Q: What does PBE+U give for iron incorporated on the manganese sublattice in tetragonal SrMnSbF [P4/nmm] (sublattice concentration 1/8)?
A: The total spin moment per cell is 1 Bohr magnetons and the highest spin moment of any atom is 4.518 Bohr magnetons.

Q: What does PBE+D3(BJ) give for a sheet of Fe2AsCl [P4mm] (2 layers) (remark: doubtful)?
A: The WF is 5.18 eV.

Q: What does PBE give for monoclinic ordered Sc0.5In0.5N [C2]?
A: The volume per atom is 12.3 Å³/atom.

Task: estimate the LDA result for the (010) facet of calcium dicarbide-II (8.2 Å thick layer) (remark: doubtful: it includes the strain energy of another functional's geometry).
Answer: surface energy 1.09 J/m^2

Q: What does PBEsol give for the (010) facet of monoclinic ordered Ta0.5Nb0.5P2 [Cm] (9.7 Å thick layer)?
A: The avg. NN distance r_NN is 2.400 angstrom, the film thickness measured between the outermost atomic centers is 8.179 angstrom and the shortest interatomic distance is 2.175 angstrom.

Task: estimate the PBE result for the (110) facet of cubic CoCuAl [F-43m] (9.7 Å thick layer) (remark: doubtful: it includes the strain energy of another functional's geometry).
Answer: surface energy 1.33 J/m^2

Q: What does PBEsol give for orthorhombic Fe2PtPd [Pmmm]?
A: The ΔE_f is -0.14 eV atom⁻¹.

Task: estimate the HSE06@PBE result for rhombohedral PbBrI [R3m].
Answer: calculated E_gap 3.09 eV

Task: estimate the LDA result for germanium incorporated on the gallium sublattice in tetragonal Ag2GaAlSe4 [I-4] (sublattice concentration 1/4) (remark: doubtful: it includes the strain energy of another functional's geometry).
Answer: substitutional energy 1.58 eV

Q: What does HSEsol give for the (11-20) facet of rhombohedral TlBiSeTe [R3m] (6.5 Å thick layer) (remark: doubtful: the step to a band edge, which was taken from another method's bands, may not hold here)?
A: The calculated E_gap is 0.41 eV.

Task: estimate the RPBE result for the (110) surface of BaMnAu2 [P4/mmm] (4.9 Å film).
Answer: magnetization M 1.19 Bohr magnetons per atom

Q: What does LDA give for the (001) facet of B1 silver monochloride (10.9 Å thick layer)?
A: The EA is 4.88 eV.
In experiments on AgCl (Fm-3m), the electron affinity is 3 eV.

Task: estimate the PBEsol result for the (010) surface of MnP-type PdSi [Pnma] (5.2 Å film).
Answer: WF 4.65 eV

Q: What does TASK give for chlorine incorporated on the selenium sublattice in rhombohedral MgPbSSe [R3m] (with 25% chlorine) (remark: doubtful)?
A: The total spin moment per cell is 0.969 Bohr magnetons.

Task: estimate the PBEsol result for rhombohedral ordered In0.2Ga0.8As [R3m].
Answer: ΔE_f -0.27 eV atom⁻¹

Task: estimate the MACE-MPA-0 (machine-learned potential) result for gamma-trigermanium tetranitride [Fd-3m].
Answer: ΔE_f 0.02 eV atom⁻¹
Measurements on Ge3N4 (phase not stated) find a formation enthalpy of -0.101 eV/atom (298 K).

Q: What does PBE give for the (100) facet of tetragonal ordered Sn0.5Si0.5O2 [P-421m] (4.5 Å thick layer)?
A: The EA is 5.11 eV.

Task: estimate the PET-OMAD-S (machine-learned potential) result for the (10-10) facet of trigonal ZrTi2N3 [P-3m1] (5.3 Å thick layer).
Answer: surface energy 3.03 J/m^2

Q: What does PET-MAD-S 1.6+D3(BJ) (machine-learned potential) give for trigonal ordered In0.5Ga0.5Sb [P3m1]?
A: The wavenumber of the lowest-lying optical phonon at the Brillouin zone centre (negative if imaginary) is 39.80 1/cm.

Task: estimate the PBE result for tetragonal In2GaSb3 [I-4m2].
Answer: volume per atom 34.0 Å³/atom

Q: What does PBEsol0 give for Ag substituting for Mn in MnZnS2 [P3m1] (1 in 9) (remark: not the ground state)?
A: The calculated largest gap near E_F is 1.836 eV, the total spin moment per cell is 39 Bohr magnetons and the highest spin moment of any atom is 4.433 Bohr magnetons.

Task: estimate the PET-OMat-S (machine-learned potential) result for a neutral Ge vacancy (site 1 of 3) in Ge3Si3N8 [Pm] (28-atom cell, from the pure elements).
Answer: ΔE_f 8.83 eV

Task: estimate the PBEsol result for a neutral antimony-on-bismuth antisite in rhombohedral In2SbBi [R3m] (in-plane biaxial strain of +0.8%, (0001) orientation (pseudocubic {111}), 28-atom simulation cell, elemental phases as reference).
Answer: ΔE_f -0.25 eV

Task: estimate the PBEsol result for monoclinic ordered Ga0.5Al0.5 [Cm].
Answer: shortest interatomic distance 2.829 angstrom

Task: estimate the HSE06 result for the (001) facet of monoclinic SnGeSi [C2/m] (hydrogen-terminated film, 10.6 Å thick).
Answer: calculated smallest valence-to-conduction band gap at the same k-point 1.596 eV

Task: estimate the PBEsol result for a neutral cobalt-on-zirconium antisite in cubic ZrCo2 [Fd-3m] (Zr-rich limit, 24-atom supercell) (remark: doubtful).
Answer: ΔE_f 1.85 eV

Task: estimate the PBE result for tin incorporated on the gallium sublattice (site 2 of 3) in trigonal ordered Ga0.375Al0.625As [P3m1] (sublattice concentration 1/9).
Answer: length of lattice vector a 4.077 angstrom, c 26.74 angstrom, mean dopant–neighbour distance over the 4 closest atoms 2.687 angstrom and lattice volume change on a per-atom basis 1.388 %

Task: estimate the HSE06@PBE result for the (10-10) facet of rhombohedral lithium hexafluoroaurate [R-3] (4.3 Å thick layer).
Answer: calculated E_gap 2.44 eV

Task: estimate the MACE-MPA-0 (machine-learned potential) result for a neutral vacancy on the phosphorus sublattice (site 1 of 5) in monoclinic ordered Ga0.4Al0.6P [Cm] (30-atom supercell, referenced to the pure elements).
Answer: ΔE_f 2.99 eV

Q: What does PBE give for zirconium incorporated on the indium sublattice in tetragonal YInN2 [P4/mmm] (sublattice concentration 1/8)?
A: The length of lattice vector a is 3.417 angstrom, the c is 4.829 angstrom, the mean dopant–neighbour distance over the 6 closest atoms is 2.280 angstrom and the lattice volume change on a per-atom basis is 0.388 %.

Task: estimate the PBE result for hexagonal elemental tin [P63/mmc].
Answer: DOS near E_F (about ±0.4 eV) 0.090 states/eV per atom

Q: What does PBE0 give for monoclinic InGa3AlP2As3 [Cm]?
A: The calculated E_gap is 2.48 eV.